First-principles data

Pd4Au3In2 (C2/m), neutral Au vacancy defect (next to 3 Au, 3 In and 6 Pd), 36-atom host supercell, chemical potentials taken from the elemental phases / DFT (PBEsol) / defect formation enthalpy ΔH_f: 1.0 eV
IrRhCoAl3 (Pmm2), neutral Co vacancy defect (site 1 of 2), periodic cell with 48 atoms / DFT (PBEsol) / avg. 1NN radial relaxation around the defect (+ outward, − inward): -0.066 Å / max. displacement of host atoms: 0.090 Å